Computed values

HSE gives the (100) surface of tantalum oxide TaO2 [P21/c, #14] (terminated by O over Ta, from the bulk band edges) a CBM depth below vacuum of 3.76 eV. r²SCAN predicts that the (100) surface of lithium calcium indium germanide LiCa2InGe2 [Pnma, #62] (terminated by Li (out of LiCa) over Ca (out of LiCa) and CaIn, from the bulk band edges) has a CBM depth below vacuum of 2.16 eV. r²SCAN+rVV10 gives the (10-10) surface of Cd(OH)Cl [P63mc, #186] (terminated by a half layer of O2H2 over CdCl, from the bulk band edges) a CBM depth below vacuum of 4.68 eV. HSE predicts that the (010) surface of SrCaYBiO6 [P-1, #2] (terminated by O over O and Ca, from the bulk band edges) has a CBM depth below vacuum of 3.48 eV. HSE gives the (010) surface of BiMg2O2(PO4) [Cmcm] (ending in 2 O over P, from the bulk band edges) a CBM depth below vacuum of 3.98 eV. r²SCAN gives the (21-30) surface of Cs2NaC6N9 [P63/m, #176] (terminated by 0.5 N (out of NaN) over C, 2 N (out of CN2), C, a half layer of N, Cs, C (out of CN2), N, NaN0.5 (out of NaN) and N, from the bulk band edges) a CBM depth below vacuum of 1.67 eV. HSE predicts that the (110) surface of iron aluminum fluoride FeAlF5 [Immm, #71] (terminated by a half layer of F over F and FeAlF2, from the bulk band edges) has a CBM depth below vacuum of 2.23 eV. r²SCAN predicts that the (11-20) surface of MgZnSeS [R3m, #160] (terminated by MgZnSeS over MgZnSeS, from the bulk band edges) has a CBM depth below vacuum of 3.56 eV. HSE gives the (101) surface of olivine FePO4 [Pnma, #62] (terminated by 2 O over O, from the bulk band edges) a CBM depth below vacuum of 5.38 eV. HSE predicts that the (10-14) surface of NiPtF6 [R-3] (ending in half a plane of F over half a plane of F and NiPtF2, from the bulk band edges) has a CBM depth below vacuum of 5.99 eV. r²SCAN predicts that the (010) surface of magnesium mercury sulfide MgHgS2 [Cm, #8] (terminated by MgHgS2 over MgHgS2, from the bulk band edges) has a CBM depth below vacuum of 4.57 eV. HSE gives the (10-1) surface of manganese titanium oxide MnTiO4 [P21/c, #14] (terminated by 2 O over MnTi, from the bulk band edges) a CBM depth below vacuum of 6.20 eV.